Simulation summary

the reaction Ru(Me-amd)* → Ru(CH3NC(CH3)NCH2)* + H* on Ru(0001), Me-amd: N,N'-dimethylacetamidinate by r²SCAN+rVV10//rev-vdW-DF2 (remark: this method puts whole depositions too far uphill) -> ΔE_rxn (species adsorbed separately) -0.47 eV
reaction CoCp(CO)2* + O* → CoCp(CO)* + CO2* on Co(0001) by optB88-vdW//rev-vdW-DF2 (remark: this method puts whole depositions too far uphill) -> ΔE_rxn (species adsorbed separately) 0.82 eV
the reaction CCHCHCC* → CHCC* + CHC* on Mo(110) by optB88-vdW//rev-vdW-DF2 (remark: not checked against measurements) -> ΔE_rxn (species adsorbed separately) -0.20 eV
amorphous SiO2 with 4.1 OH per nm², reaction O-H* + MoCp2H2 → O-MoH2(C5H5)* + CpH (MoCp2H2 = bis(cyclopentadienyl)dihydridomolybdenum), 1.45 nm² cell by ωB97M-V//r²SCAN+rVV10 (remark: not checked against measurements; one patch of a glass that a learned potential made; the reference surface relaxed to a lower form; the slab has a lower form) -> reaction energy with the products still adsorbed, referenced to the separated reactants -0.29 eV, net reaction energy with reactants and products at infinite separation 1.22 eV, energy required to desorb the gaseous product 1.51 eV
the reaction MoI2* → MoI* + I* on Si-terminated Mo3Si(110) by r²SCAN+rVV10//rev-vdW-DF2 (remark: this method puts whole depositions too far uphill) -> ΔE_rxn (species adsorbed separately) 0.50 eV
reaction Sc(CH3)Cp2* + H* → ScCp2* + CH4* on Al/Sc-terminated Al3Sc(111) by r²SCAN+rVV10//rev-vdW-DF2 (remark: this method puts whole depositions too far uphill) -> ΔE_rxn (species adsorbed separately) -0.23 eV
Si0.5Ge0.5(100)(2×1) with two H per dimer (one on each atom), etch step (*Ge)(*GeH)(*Si)SiH + H(g) → (*GeH)(*Si)SiH2 + *Ge• (H• breaking the Si-Ge back bond, from the Si side), at a site with one Si that starts bonded to H at 1.49, Si at 2.36, Ge at 2.40 and Ge at 2.45 Å, whose 2.40 Å bond breaks, 1.22 nm² cell by rev-vdW-DF2//r²SCAN+rVV10 (remark: not checked against measurements; one random arrangement of the alloy) -> reaction energy from separated reactants to product -1.21 eV
reaction NH* → H* + N* on N-terminated ε-TaN(10-11) by rev-vdW-DF2 (remark: not checked against measurements) -> ΔE_rxn (species adsorbed separately) -0.04 eV
H-terminated Si(100)-(2×1) (one H per dimer atom), etch step (*Si)2(*SiH)SiH + H2O2(g) → (*Si)2SiH(OH) + *SiH(OH) (H2O2 breaking the Si-Si dimer bond; biaxially strained by +2%), periodic slab with a lateral area of 1.23 nm² by RPBE//r²SCAN+rVV10 (remark: not checked against measurements) -> reaction energy from separated reactants to product -4.41 eV
dissociation of adsorbed SiHI into adsorbed SiH and adsorbed I on the Si-terminated (021) surface of C49-TiSi2 (indexed with a < c < b) by RPBE//rev-vdW-DF2 (remark: not checked against measurements) -> ΔE_rxn (species adsorbed separately) -0.58 eV
amorphous Al2O3 with 7.2 OH per nm², reaction [C2H5O]* + Hf(NMe2)4 → NMe2* + [C2H5O]Hf(NMe2)3 (Hf(NMe2)4 = tetrakis(dimethylamido)hafnium) at a full inhibitor layer of ethanol (bound by EtOH + OH* → C2H5O* + H2O; 5.4 per nm²), 1.11 nm² cell by rev-vdW-DF2//r²SCAN+rVV10 (remark: not checked against measurements; in the adsorbed product the ligand only bridges to the surface; one patch of a glass that a learned potential made; the slab has a lower form) -> reaction energy with the products still adsorbed, referenced to the separated reactants 0.28 eV
TiN(111) surface with 1 ML of NH at the lattice positions of the next N layer, reaction N-H* + Ru(EtCp)2 → N-Ru(EtCp)* + EtCpH (Ru(EtCp)2 = bis(ethylcyclopentadienyl)ruthenium), lateral cell area: 0.93 nm² by optB88-vdW//r²SCAN+rVV10 (remark: not checked against measurements) -> net reaction energy with reactants and products at infinite separation 0.55 eV
bare W(110) slab, reaction Mo(NtBu)2(NMe2)2 → C12H29MoN4* + H* (by C-H scission; Mo(NtBu)2(NMe2)2 = bis(tert-butylimido)bis(dimethylamido)molybdenum), lateral cell area: 1.48 nm² by RPBE//r²SCAN+rVV10 (remark: not checked against measurements) -> annealed-surface reaction energy, separated reactants to adsorbed products -1.37 eV
amorphous TiO2, reaction Ti-O + HF → Ti-F + H-O of one molecule with one Ti-O bond, at one 2.17 Å bond picked as typical, with the attacked Ti bonded to 6 O, and the leaving O to 3 Ti at angles of 102° and 112° to the bond by r²SCAN on r²SCAN+rVV10 geometries (remark: the same calculation in r2SCAN+rVV10 missed its lab check on reaction energies; a learned potential made the glass; other bonds change too; the search is unsure in glasses with a metal; the molecule splits at another bond first; the attacked bond doesn't fully break) -> E(product) − E(empty glass) − E(free molecule) 0.22 eV
the reaction Ir(CH3C(O)CC(CH3)O)(CO)2* → Ir(CO)2* + CH3C(O)CC(CH3)O* on Ir(211) by RPBE//rev-vdW-DF2 (remark: this method puts whole depositions too far uphill) -> ΔE_rxn (species adsorbed separately) -0.91 eV
amorphous Ta2O5 surface with an OH density of 4.7 nm⁻², reaction O-H* + HfCl4 → O-HfCl3* + HCl at a full inhibitor layer of acetylacetone (enol) (bound by Hacac + OH* → C5H7O2* + H2O; 3.1 per nm²), less one molecule per cell,, lateral cell area: 1.27 nm² by HSE06-D3(BJ)//r²SCAN+rVV10 (remark: not checked against measurements; one patch of a glass that a learned potential made; the slab has a lower form) -> reaction energy with the products still adsorbed, referenced to the separated reactants -2.00 eV, net reaction energy with reactants and products at infinite separation -1.63 eV
reaction Ru(tmm)* → Ru(CH2C(CH)CH2)* + H* on Al-terminated RuAl(100), tmm: trimethylenemethane by RPBE//rev-vdW-DF2 (remark: this method puts whole depositions too far uphill) -> ΔE_rxn (species adsorbed separately) 0.82 eV
surface reaction SiF3CH3_ads → CH3_ads + SiF3_ads on NiSi2(111), Si termination by r²SCAN+rVV10//rev-vdW-DF2 (remark: not checked against measurements) -> ΔE_rxn (species adsorbed separately) -0.70 eV
reaction Al(acac)* → Al* + acac* on Al-terminated θ-CuAl2(001), acac: acetylacetonate by RPBE//rev-vdW-DF2 (remark: this method puts whole depositions too far uphill; the surface itself rearranges) -> ΔE_rxn (species adsorbed separately) -0.58 eV
Mo(NH2)I2* dissociation to Mo(NH)I2* and H* on the Mo/N termination of β-Mo2N(001) by RPBE//rev-vdW-DF2 (remark: this method puts whole depositions too far uphill; the program warned about an electronic state) -> ΔE_rxn (species adsorbed separately) 0.02 eV
elementary step cyclo[C(CH2)CHCHCHCH]* + O* -> cyclo[C(CH2)CCHCHCH]* + OH* on the Pt(111) surface by optB88-vdW//rev-vdW-DF2 (remark: not checked against measurements) -> ΔE_rxn (species adsorbed separately) 0.91 eV
reaction Al(CH3CH(CH2)CH3)2(CH3)* → Al(CH3CH(CH2)CH3)2* + CH3* on Al-terminated Al3Ta(110) by RPBE//rev-vdW-DF2 (remark: this method puts whole depositions too far uphill; a bond is so stretched that an adsorbate may be little more than its pieces) -> ΔE_rxn (species adsorbed separately) 0.04 eV
C2H5(a) → CH3(a) + CH2(a), NiAl(110), Al/Ni termination by r²SCAN+rVV10//rev-vdW-DF2 (remark: not checked against measurements) -> ΔE_rxn (species adsorbed separately) 0.45 eV
H* + TiCl4* → HCl* + TiCl3* on Al-terminated Al3Ti(110) by rev-vdW-DF2 (remark: this method puts whole depositions too far uphill) -> ΔE_rxn (species adsorbed separately) 1.73 eV
scission of surface-bound SiH2CH3 into surface-bound CH3 and SiH2 on Cu(111) by r²SCAN+rVV10//rev-vdW-DF2 (remark: not checked against measurements) -> ΔE_rxn (species adsorbed separately) 0.83 eV
amorphous SiBCN (hydrogen content 8 at.%, cell composition Si28B24N54C8H10), reaction Si-C + HF → Si-F + H-C of one molecule with one Si-C bond, attack at Si with 2 N and 2 C nearest neighbors, breaking a typical 2.01 Å bond to C, which has 4 Si neighbors and bond angles of 91°, 115° and 117° with that bond by r²SCAN+rVV10 (remark: this method missed its lab check on reaction energies; the glass is a bond-switching model; this glass's gap and easiest reactions may be those of defects; the molecule splits at another bond first) -> E(product) − E(empty glass) − E(free molecule) 0.28 eV
the reaction CH2CHCH2* → CH2CHCH* + H* on Ni(111) by r²SCAN+rVV10//rev-vdW-DF2 (remark: not checked against measurements) -> ΔE_rxn (species adsorbed separately) 0.01 eV
amorphous HfO2 surface with an OH density of 6.7 nm⁻², reaction C6H11O* + H2 → C6H12O + H* at a full inhibitor layer of 3-hexyne (bound by hexyne + H* → C6H11*; 2.5 per nm²), lateral cell area: 1.19 nm² by optB88-vdW//r²SCAN+rVV10 (remark: r2SCAN+rVV10 missed its lab check on layers' densities and losses; one patch of a glass that a learned potential made; the reference surface relaxed to a lower form) -> reaction energy with the products still adsorbed, referenced to the separated reactants 1.14 eV, net reaction energy with reactants and products at infinite separation 2.46 eV, energy required to desorb the gaseous product 1.32 eV
H transfer to the surface, BHOC(CH3)(CHC(CH3)(O))* → BOC(CH3)(CHC(CH3)(O))* + H*, on Rh(111) by rev-vdW-DF2 (remark: not checked against measurements) -> ΔE_rxn (species adsorbed separately) -0.24 eV
amorphous Si3N4 with 4.3 NH2 and 4.3 NH per nm², reaction Ru(tmm)(CO)3 → Ru(tmm)(CO)2* + CO (Ru(tmm)(CO)3 = tricarbonyl(trimethylenemethane)ruthenium) at a full inhibitor layer of HCOOH (bound by HCOOH + NH2* → CHO2* + NH3; 4.3 per nm²), less one molecule per cell,, 1.16 nm² cell by HSE06-D3(BJ)//r²SCAN+rVV10 (remark: not checked against measurements; its edge-sharing tetrahedra may be unusually reactive; one patch of a glass that a learned potential made; the slab has a lower form) -> reaction energy with the products still adsorbed, referenced to the separated reactants 0.47 eV
WCl6* → WCl5* + Cl* on the Si-terminated tetragonal WSi2(112) surface by RPBE//rev-vdW-DF2 (remark: this method puts whole depositions too far uphill) -> ΔE_rxn (species adsorbed separately) -1.09 eV
Si46N32C26H28 model of a-SiCN:H at 21 at% H, reaction Si-H + H2O → Si-OH + H2 of one molecule with one Si-H bond, averaged over 3 representative bonds by r²SCAN+rVV10 (remark: this method missed its lab check on reaction energies; the glass is a bond-switching model; this glass's gap and easiest reactions may be those of defects; many such bonds gave no path) -> E(reacted glass) + E(gas-phase by-product) − E(pristine glass) − E(gas-phase reactant) -0.89 eV